Computed values

- La2PbGe2 (space group P4/mbm): PET-MAD-S 1.6 (machine-learned potential) elastic constant C44 32.68 GPa, highest zone-centre vibration of the computed cell 205.7 cm⁻¹, Poisson's ratio (Hill average) 0.277, longitudinal speed of sound in a polycrystal 3.461 km/s, transverse speed of sound in a polycrystal 1.922 km/s, elastic Debye temperature 212.3 K
- Au2Pt7 (space group P-31m): EAM (force field) elastic constant C44 36.43 GPa, Poisson's ratio (Hill average) 0.398, longitudinal speed of sound in a polycrystal 3.578 km/s, transverse speed of sound in a polycrystal 1.475 km/s, elastic Debye temperature 196.5 K